We ran r²SCAN on r²SCAN+rVV10 geometries on a Cl atom (bonded to Ta, and to Ga of the surface) of intact adsorbed TaCl5 on clean amorphous InGaZnO4 surface (0.86 nm⁻² coverage) (remark: one small patch, and a learned potential made the glass; partly dissociated, with a bond stretched by over 18%; a bond of the surface opens) and found that its ground-state q_Bader(Cl) is -0.58 e, its Bader charge on Cl in the core-hole state, including the charge of the hole is 0.07 e and its increase in the adsorbate's Bader electron population with the core hole (an overestimate of the charge transfer) is 0.23.
When a vacancy on the N sublattice in zinc blende boron nitride (charge state +1) is calculated with r2SCAN meta-GGA (remark: such values missed their lab check), the initial-state N 1s core-level binding-energy shift relative to the perfect crystal, averaged over 12 atoms 2.5 Å from the defect center is 0.82 eV.
When substitutional Rh in diamond cubic silicon (charge 0, spin 1/2, about C3v symmetry, nucleus: Si with 4 Si at 2.35 to 2.36 Å, 5.88 Å from the atom with the most spin, mean of 3 alike) is calculated with DD-PBE0 on HSE06 geometries (remark: sensitive to the k-mesh), the spin density integrated over the atom's Voronoi cell is 0.011 electrons.
When a Cl atom (bonded to Zr; accepting 2 H bonds from O) of intact adsorbed ZrCl4 on HfO2 (amorphous, 6.7 surface OH per nm²) (0.84 nm⁻² coverage) is calculated with PBEsol ΔSCF on r²SCAN+rVV10 geometries (remark: its lab check passed, but had no case like this; one small patch, and a learned potential made the glass; a bond of the surface opens), the Cl 2p3/2 XPS binding energy referred to the vacuum level of the surface before adsorption and calibrated to a single measured peak is 203.46 eV.
We ran r²SCAN+rVV10 on the reaction O-H* + InMe3 → O-InMe2* + CH4 (first ligand exchange) on hydroxylated anatase TiO2(001) surface with a terminal OH density of 4.7 nm⁻² (surface cell area 1.28 nm²) (remark: not checked against measurements; other bonds change too) and found that its reaction energy with both reactants and products at infinite separation is -2.01 eV, its energy of reaction from isolated reactants to adsorbed products, before any product desorbs is -2.08 eV and its desorption energy of the volatile product is 0.07 eV.
We ran rev-vdW-DF2//r²SCAN+rVV10 on the etch step (*O)SiF3 + HF(g) + NH3(g) → *OH + NH3(g) + SiF4(g) (HF breaking the last Si-O back bond, with NH3 as the proton's relay; once the site has reacted with 1 HF) on amorphous SiO2 with 4.1 × 10¹⁴ F atoms/cm² (reacting Si initially has nearest neighbors F at 1.56, 1.57 and 1.57 Å and O at 1.61 Å and loses its bond to the one at 1.61 Å, 1.45 nm² cell) (remark: not checked against measurements; a lower adsorbed state, with the proton already passed, may exist; one patch of a glass that a learned potential made; one site of one small amorphous model; the surface is metastable, as it has a lower form) and found that its co-adsorption energy of the two reactant molecules (negative if bound) is -1.25 eV.
We ran r²SCAN+rVV10 on the reaction [C2H3O2]* + Hf(NMe2)4 → NMe2* + [C2H3O2]Hf(NMe2)3* (Hf(NMe2)4 = tetrakis(dimethylamido)hafnium) at a full inhibitor layer of acetic acid (bound by AcOH + OH* → C2H3O2* + H2O; 4.5 per nm²), less one molecule per cell, on hydroxylated ZrO2(-111) in the monoclinic phase, with 4.5 bridging OH/nm² (1.33 nm² surface unit cell) (remark: not checked against measurements; in the adsorbed product the ligand only bridges to the surface) and found that its energy of the adsorbed products relative to the separated reactants is -0.65 eV.
We ran rev-vdW-DF2//r²SCAN+rVV10 on the reaction N-H* + CoCp2 → N-Co(C5H5)* + CpH (CoCp2 = bis(cyclopentadienyl)cobalt) on a-Si3N4 slab terminated by NH2 (4.3 nm⁻²) and NH (4.3 nm⁻²) (1.16 nm² surface unit cell) (remark: not checked against measurements; its edge-sharing tetrahedra may be unusually reactive; its electronic state is in doubt; one patch of a glass that a learned potential made; the slab has a lower form) and found that its reaction energy to the fully separated products, referenced to the separated reactants is 1.72 eV and its ΔE_des (gaseous product) is 1.84 eV.
We ran rev-vdW-DF2 on cyclo[C(C(CH2)(CH3))CHCHC(CH2)CHCH]* + O* → cyclo[C(C(CH)(CH3))CHCHC(CH2)CHCH]* + OH* on Ru(0001) (remark: not checked against measurements) and found that its energy of reaction with all species adsorbed separately is 0.51 eV.
When the aqueous cleavage of the Si-N bond of Si(OH)3-NHSiH3 (a cluster model of silicon nitride) by HO2⁻ (keeping its O-O bond) (microsolvated by 3 extra waters, 1 mol/L etchant, associative route) is calculated with B3LYP-D4/C-PCM (remark: this method missed its lab check; ωB97M-V's Si-N barriers are far below those from measured etch rates), the G(top) − G(bottom) at 25 °C for the two points that set the ωB97M-V barrier is 68.3 kJ/mol.
We ran RPBE ΔSCF on r²SCAN+rVV10 geometries on a surface Mo atom (bonded to H and 10 Mo, and to C of the adsorbate; level with the adsorbate-free surface's top heavy atom) beside reacted thiophene (rearranged) on bare Mo(110) (coverage 0.89 per nm²) (remark: its lab check passed, but had no case like this; other products may be lower) and found that its Mo 3d5/2 BE (vs. EF, one-point calibration to experiment) is 227.83 eV and its Mo 3d5/2 core-level shift with respect to the substrate line is -0.06 eV.
We ran HSE06-D3(BJ)//r²SCAN+rVV10 on the etch step (*NH)2(*O)Si(OH) + HF(g) → (*NH)(*O)SiF(OH) + *NH2 (HF breaking the Si-N back bond) on amorphous Si2N2O with 1.7 NH2, 3.4 OH and 3.4 NH per nm² (at the Si that starts bonded to O at 1.62, O at 1.66, N at 1.70 and N at 1.73 Å, whose 1.73 Å bond breaks, 1.18 nm² cell) (remark: one patch of a glass that a learned potential made; one site of one small amorphous model; the surface is metastable, as it has a lower form) and found that its computed E_gap (thin slab, incl. surface states, before reaction) is 5.19 eV, its highest occupied orbital energy of the initial slab on the absolute vacuum scale is -6.25 eV, its lowest unoccupied orbital energy of the initial slab on the absolute vacuum scale is -1.06 eV and its computed Eg of the thin slab at the TS, surface states included is 5.25 eV.
We ran rev-vdW-DF2 on Co(acac) adsorbed on Si-terminated CoSi2(111) (acac: acetylacetonate) (remark: this method missed its lab check) and found that its formation energy relative to Co(s), CH4(g), H2O(g) and H2(g) is 4.15 eV.
We ran r²SCAN+rVV10 on the etch step CF4(g) → CF3 (on 1 Ge) + F (on 1 Ge) (CF4 breaking its C-F bond) on clean Ge(100) surface in the p(2×2) buckled-dimer reconstruction (surface unit cell of 1.28 nm²) and found that its r(F-C) at the TS, bond broken is 1.97 Å and its lower bound on the barrier's imaginary frequency along the reaction coordinate at the transition state is 386 1/cm.
We ran RPBE on rescaled rev-vdW-DF2 geometries on inward H diffusion at W(110) (H_ads → H_sub for the weakest-bound of 9 adatoms per cell (15.8 atoms nm⁻²), minimum-energy sites, subsurface site taken within the first 2.15 Å, coadsorbates staying on the surface) (remark: not checked against measurements; the saddle leads to a state with another adatom moved) and found that its overall ΔE‡ (no ZPE correction) is 1.25 eV.
We ran HSE06 ΔSCF on r²SCAN+rVV10 geometries on a surface Al atom (bonded to 3 N, and to Cl of the adsorbate; level with the adsorbate-free surface's top heavy atom) beside intact adsorbed AlMe2Cl on bare AlN (10-10) substrate (1.08 nm⁻² coverage) (remark: its lab check passed, but had no case like this; at best metastable, as a reacted form is lower) and found that its Al 2p3/2 core-level shift with respect to the substrate line is 0.66 eV.
We ran r²SCAN-D4//ωB97X-D3(BJ) on the gas-phase dissociative electron attachment e⁻ + Co(O)H → CoO + H⁻ (remark: not checked against measurements; the double hybrid and the other functionals disagree) and found that its thermodynamic threshold energy at 0 K is 1.86 eV.
When substitutional Al on the Ta site in amorphous TaB2 (unweighted average over sites) is calculated with PBEsol on r²SCAN geometries (remark: not checked against measurements; a learned potential made the glass; sites were chosen for an easy hop of the host's atom), the impurity–vacancy binding energy with a neighboring V_Ta (positive values mean attraction) is 0.11 eV, the vacancy-mediated migration barrier into an adjacent Ta vacancy is 0.61 eV and the vacancy-hop activation energy relative to Ta self-diffusion (migration barrier difference minus binding energy) is -1.41 eV.
When an ordered monolayer of the thiol C11H24S (R-SH → RS* + ½ H2, R = undecyl) on (111) face of bare platinum (coverage 5 molecules nm⁻², 1 per surface cell) is calculated with BEEF-vdW on rev-vdW-DF2 geometries (remark: this kind of calculation missed its lab check; such changes were mostly too negative), the change in work function after coating (Δφ) is -2.21 eV.
When an O atom (bonded to 2 In and 1 Ga at 1.85 to 2.11 Å) in amorphous phase of In-Ga-Zn-O with 2:2:1 cation stoichiometry (non-defective cell, melt-quench realization 4) is calculated with r2SCAN meta-GGA (remark: such values missed their lab check; a learned potential made the glass), the ¹⁷O quadrupole coupling constant (C_Q) is 4.56 MHz and the electric field gradient asymmetry parameter is 0.23.
When Ta incorporated on the Al sublattice in α-alumina (lowest formation energy configuration for each q) is calculated with r2SCAN meta-GGA (remark: not checked against measurements), the V_rel (q = +1, EF = VBM) is 9.7 Å³ and the ΔV_rel (q = +1, EF = EC) is 17.6 Å³.
We ran optB88-vdW//rev-vdW-DF2 on the decomposition CH2CH(O)CH2NC* → CH2CHCH2NC* + O* over Ni-terminated δ-Ni2Si(100), indexed with b < a < c (remark: the same calculation in rev-vdW-DF2 missed its lab check) and found that its reaction barrier measured from the adsorbed reactant is 0.46 eV.
When a Ga atom (neighbours O at 1.82, 1.84, 1.84 and 1.95 Å; nearest metal Ga at 2.89 Å; 3.9 Å from the defect) at an O vacancy (charge +1; the missing O was bonded to 2 Ga and 1 Zn; nearest metals Ga at 1.8 Å, Zn at 2.0 Å, Ga at 2.7 Å, Ga at 3.5 Å and Ga at 3.6 Å) in amorphous oxide of Ga and Zn in the atomic ratio 1:1 is calculated with HSE06 on r²SCAN geometries (remark: a learned potential made the glass; this form is never the stable one in HSE06), the s-orbital spin population in the atom's PAW sphere is 0.001 electrons, the np↑ − np↓ within the atomic PAW sphere is -0.001 electrons and the d spin density integrated over the atom's PAW sphere is 0.001 electrons.
When (dimethylamino)trimethylsilane adsorbed on bare Cu(110) (1.08 nm² cell) is calculated with optB88-vdW//r²SCAN+rVV10 (remark: not checked against measurements), the molecular E_ads, negative for exothermic adsorption is -1.04 eV.
When CH3CN adsorbed on N/Ti-terminated TiN(100) is calculated with RPBE//rev-vdW-DF2 (remark: the same calculation in rev-vdW-DF2 missed its lab check), the adsorption energy, with more negative values meaning stronger binding is -0.19 eV and the reaction energy to form it from the gases CH4, NH3 and H2 is 3.30 eV.
We ran PBEsol on HSE06 geometries on the W interstitial in 4H-silicon carbide (4H polytype, charge +3, spin 1/2, about Cs symmetry, nucleus: W with 6 C at 1.98 to 2.48 Å and 5 Si at 2.25 to 2.50 Å, part of the defect and with the most spin) and found that its spin density integrated over the atom's Voronoi cell is 0.342 electrons.
When the gas-phase ion-pair formation e⁻ + MoCl3Br → MoCl2Br⁺ + Cl⁻ + e⁻ is calculated with B2GP-PLYP-D3(BJ)//ωB97X-D3(BJ) (remark: not checked against measurements), the thermodynamic threshold energy at 0 K is 8.73 eV.
When Ca-doped polar orthorhombic Hf0.5Zr0.5O2 (Pca2₁) with Ca on 3.12% of cation sites and charge-compensating vacancies on 1.56% of O sites (single-domain (111) epitaxial film at -1% in-plane biaxial strain, single Zr16Hf15CaO63 SQS, 1 ∥ long axis, 3 ∥ polarization defined relative to the fluorite phase) is calculated with r2SCAN meta-GGA (remark: not checked against measurements), the piezoelectric stress constant e33 is -1.35 C m⁻², the piezoelectric stress constant e31 is -1.30 C m⁻², the piezoelectric stress constant e32 is -1.61 C m⁻², the piezoelectric stress constant e15 is -0.19 C m⁻² and the piezoelectric stress constant e24 is 0.66 C m⁻².
We ran RPBE + a Boltzmann size-effect model on D022 tantalum trialuminide (Strukturbericht D0_22, monocrystalline, zero surface specularity, mean over crystallographic orientations) (remark: not checked against measurements; its bulk resistivity comes from a calculation that missed its lab check) and found that its line resistivity at 295 K (5 nm CD, aspect ratio 1) is 143 μΩ·cm, its line resistivity at 295 K (10 nm CD, aspect ratio 1) is 87.0 μΩ·cm, its line resistivity at 295 K (20 nm CD, aspect ratio 1) is 57.4 μΩ·cm and its line resistivity at 295 K (50 nm CD, aspect ratio 1) is 38.6 μΩ·cm.
When the reaction MoCl5 → MoCl4* + Cl* at a full inhibitor layer of 3-hexyne (bound by hexyne → C6H9* + ½ H2; 3.4 per nm²) on bare cobalt(0001) (1.47 nm² surface unit cell) is calculated with r²SCAN+rVV10 (remark: not checked against measurements; from a constrained structure, not a true saddle; the adsorbed precursor is ionized, so this holds only at about one per cell), the reaction barrier from the adsorbed state is 0.32 eV.
When oxygen interstitial (O_i) in amorphous In-Ga oxide with In:Ga = 2:1 (at a site where it rests at charge 0 as a peroxide ion, with O bonded to In at 2.26 Å, In at 2.35 Å, and O bonded to Ga at 1.93 Å, In at 2.21 Å, In at 2.40 Å, Fermi level at the conduction band minimum, against ½O2) is calculated with HSE06 hybrid DFT (remark: a learned potential made the glass; not checked against measurements, and a related check on crystals missed; one site in one model), the defect formation energy E^f[X^q] for q = 0 is 1.25 eV.